crystal & theory & remark & result \\
\hline
Ni2B–AlSb(001) interface & r²SCAN with HSE06 band edges & this method failed its lab check & n-type SBH 1.06 eV; p-type SBH 0.51 eV \\
Fm-3m ZrN(100) on Pnma YF3(010) & r²SCAN+rVV10 & this method failed a lab check: work of separation & work of separation (WoS) 0.83 J/m² \\
BiLuO3/SrSnO3 on SrSnO3(001) & a dielectric-dependent hybrid + SOC & - & valence band offset E_v(BiLuO3) − E_v(SrSnO3) 1.610 eV; calculated band gap of BiLuO3 3.557 eV; calculated band gap of SrSnO3 4.281 eV \\
Os–AlAs(110) interface & r²SCAN with HSE06 band edges & this method failed a lab check: a barrier's change between two contacts on one III–V crystal; this method failed a lab check: a barrier's change between two nitrides or other such compounds on Si or Ge & n-type SBH 0.89 eV; p-type SBH 1.11 eV \\